With r²SCAN, we obtain for bulk diffusion of Bi in fcc Cu (remark: this method missed its lab check) a migration barrier of the Bi_Cu–V_Cu complex of 0.91 eV.